DFT results

BHCl2 adsorbate on Ru(0001) | detailed balance with unit sticking on r2SCAN+rVV10//rev-vdW-DF2 (remark: the same calculation in rev-vdW-DF2 missed its lab check on binding energies) | common logarithm of the desorption rate coefficient k_des in s⁻¹ at 200 °C -9.6 | common logarithm of the desorption rate coefficient k_des in s⁻¹ at 300 °C -5.0 | common logarithm of the desorption rate coefficient k_des in s⁻¹ at 400 °C -1.8
Al(CH3CH(CH2)CH3)2(acac)(ads) on Al3Sc(111) (Al/Sc termination), acac: acetylacetonate | detailed balance with unit sticking on optB88-vdW//rev-vdW-DF2 (remark: the same calculation in rev-vdW-DF2 missed its lab check on binding energies) | common logarithm of the desorption rate coefficient k_des in s⁻¹ at 200 °C 2.3 | common logarithm of the desorption rate coefficient k_des in s⁻¹ at 300 °C 5.5 | common logarithm of the desorption rate coefficient k_des in s⁻¹ at 400 °C 7.7